With PBEsol on rescaled r²SCAN geometries (VASP), we obtain for Sn substituting for Si at an intrinsic stacking fault (ISF) on (111) in SiC (silicon carbide) (F-43m) (charge 0, relative to its site in the bulk) (remark: not checked against measurements) a site energy ΔE in a hexagonal (h) stacking environment, 0.3 Å from the centre of the planar defect towards the cation-terminated face of -0.035 eV and a site energy E_site in hexagonal (ABA) stacking at a distance of 2.2 Å from the central plane of the fault in the anion-face direction of -0.038 eV. With HSE06 on r²SCAN geometries (VASP), we obtain for Te_Si at the (111) CTB in Si (silicon) (Fd-3m) (charge 0, relative to its site in the bulk) (remark: not checked against measurements) a site energy ΔE in a hexagonal (ABA) stacking environment, 1.2 Å from the central plane of the planar defect of 0.011 eV and a segregation energy in a cubic-stacked layer 2.0 Å from the fault centre of -0.142 eV. With r²SCAN (VASP), we obtain for Te substituting for Ge at an intrinsic stacking fault (ISF) on (111) in Ge (germanium) (Fd-3m) (charge 0, relative to its site in the bulk) (remark: not checked against measurements; the reference site may not be converged; the charge may not stay on the guest; a lower structure may be missing) a site energy ΔE in a hexagonal (ABA) stacking environment, 0.4 Å from the central plane of the planar defect of -0.376 eV, a site energy ΔE in a hexagonal (ABA) stacking environment, 2.9 Å from the central plane of the planar defect of -0.083 eV, a segregation energy in a cubic-stacked layer 3.7 Å from the fault centre of -0.290 eV and a segregation energy in a cubic-stacked layer 10.3 Å from the fault centre of -0.055 eV. Calculations on Cd_In at the (111) CTB in InP (indium(III) phosphide) (F-43m) (a rotation twin, charge -1, relative to its site in the bulk on the polar fault's lower-energy side) with r²SCAN (VASP) (remark: not checked against measurements; uncertain by about 0.005 eV from the potential step across the fault) yield a site energy E_site in hexagonal (ABA) stacking at a distance of 1.3 Å from the central plane of the fault in the anion-face direction of 0.004 eV, a site energy at 2.1 Å from the fault center toward the cation face (cubic stacking) of 0.021 eV, a site energy at 4.7 Å from the fault center toward the anion face (cubic stacking) of 0.000 eV and a site energy at 5.6 Å from the fault center toward the cation face (cubic stacking) of 0.016 eV. With PBEsol on rescaled r²SCAN geometries (VASP), we obtain for Al vacancy at the intrinsic (111) stacking fault of Al (aluminum) (Fm-3m) (relative to its site in the bulk) (remark: not checked against measurements) a site energy ΔE in a hexagonal (ABA) stacking environment, 1.2 Å from the central plane of the planar defect of -0.017 eV and a segregation energy in a cubic-stacked layer 3.5 Å from the fault centre of -0.019 eV. With PBEsol on rescaled r²SCAN geometries (VASP), we obtain for Sn substituting for In at an intrinsic stacking fault (ISF) on (111) in InSb (indium(III) antimonide) (F-43m) (charge +1, relative to its site in the bulk on the polar fault's lower-energy side) (remark: not checked against measurements; uncertain by about 0.005 eV from the potential step across the fault) a site energy ΔE in a hexagonal (h) stacking environment, 0.5 Å from the centre of the planar defect towards the cation-terminated face of -0.003 eV and a site energy E_site in hexagonal (ABA) stacking at a distance of 3.3 Å from the central plane of the fault in the anion-face direction of 0.006 eV. With PBEsol on rescaled r²SCAN geometries (VASP), we obtain for Se substituting for As at an intrinsic stacking fault (ISF) on (111) in GaAs (gallium(III) arsenide) (F-43m) (charge +1, relative to its site in the bulk on the polar fault's lower-energy side) (remark: not checked against measurements; uncertain by about 0.005 eV from the potential step across the fault) a site energy E_site in hexagonal (ABA) stacking at a distance of 0.4 Å from the central plane of the fault in the anion-face direction of -0.025 eV and a site energy ΔE in a hexagonal (h) stacking environment, 2.9 Å from the centre of the planar defect towards the cation-terminated face of -0.017 eV. With PBEsol on rescaled r²SCAN geometries (VASP), we obtain for Sb on Ag's site at the coherent twin boundary on (111) in Ag (Fm-3m) (relative to its site in the bulk) (remark: not checked against measurements) a site energy ΔE in a hexagonal (ABA) stacking environment, 0.0 Å from the central plane of the planar defect of -0.044 eV and a segregation energy in a cubic-stacked layer 2.4 Å from the fault centre of -0.033 eV.